Calculated properties

* monoclinic Cl10HfMo3 (space group #12), sulfur dopant on a chlorine site (S_{Cl}): the study of a defect (r2SCAN+rVV10, along one configuration coordinate) room-temperature width of the acceptor's emission band 0.37 eV, defect's Huang-Rhys factor 11.2
* cubic Ag3BrTe (space group #198): r2SCAN+rVV10 density 6.73 g/cm³, energy above competing phases 79 meV/atom, cohesive energy 2.85 eV/atom
* monoclinic BiLiMo6O24Sc2 (space group #4): r2SCAN meta-GGA net magnetic moment 0.00 μB per atom
* tetragonal Ga5GeNb2 (space group #115): r2SCAN meta-GGA calculated band gap 0.00 eV
* YPtAlO5 (space group Pbam): TASK calculated band gap 2.60 eV
* monoclinic MoO6Te (space group #4): r2SCAN+rVV10 volume 12.2 Å³ per atom
* Ge3TeSe2 (space group Pnma): HSE06 hybrid DFT calculated band gap 0.97 eV
* tetragonal Bi2CuO4 (copper bismuth oxide) (space group #130): r2SCAN meta-GGA shear modulus 28 GPa, Young's modulus 73 GPa
* Si4O8Se (space group P1): r2SCAN meta-GGA formation energy -2.77 eV per atom
* monoclinic As3SbSe6(10-2) slab (space group #11): r2SCAN+rVV10 ionization potential 5.12 eV
* monoclinic As2CdN2Th2Zn (space group #10): r2SCAN+rVV10 shear modulus 50 GPa, Young's modulus 129 GPa
* rhombohedral CdCN2 (cadmium cyanamide) (space group #166): HSE06 hybrid DFT calculated band gap 3.64 eV
* triclinic As10ORb22Zn5 (space group #2): r2SCAN+rVV10 shear modulus 6 GPa, Young's modulus 16 GPa
* CoOs3Si6 (space group P-4c2): r2SCAN meta-GGA largest atomic moment 0.48 μB, magnetisation 0.05 T, size of the spin polarisation at Fermi level 20 %, lead of parallel spins over the best other order 7 meV per magnetic atom
* Nb6Si5 (space group Ccce): r2SCAN meta-GGA density 6.36 g/cm³, energy above competing phases 230 meV/atom, cohesive energy 6.07 eV/atom, states at Fermi level 0.54 per eV per atom
* TiPt2Zn (space group P4/mmm): r2SCAN meta-GGA volume 14.9 Å³ per atom
* schafarzikite-type NiO4Sb2: r2SCAN+U calculated band gap 2.44 eV
* monoclinic Gd8O19Si4 (space group #4), neutral silicon vacancy defect (Vac_{Si}), Si-rich conditions: r2SCAN meta-GGA formation energy -0.21 eV
* rhombohedral SSeZn2 (space group #160): r2SCAN meta-GGA net magnetic moment 0.00 μB per atom
* orthorhombic MoWZr (space group #74): r2SCAN meta-GGA shear modulus 76 GPa, Young's modulus 204 GPa
* BiI3-type vanadium(III) bromide: r2SCAN+rVV10 (remark: the magnetic order is undecided) net magnetic moment 0.00 μB per atom
* Ca6Cu5AgBiP5 (space group P-62m): r2SCAN meta-GGA bulk modulus 71 GPa
* orthorhombic Cu3LiPt5 (space group #47): r2SCAN meta-GGA density 15.83 g/cm³, energy above competing phases 71 meV/atom, cohesive energy 4.86 eV/atom, states at Fermi level 0.70 per eV per atom
* rhombohedral BiCu2Na4Rb6Sb3(02-21) slab (space group #166): HSE06, as a correction to r2SCAN+rVV10 ionisation energy by HSE06 at the most stable face 1.91 eV, electron affinity by HSE06 0.66 eV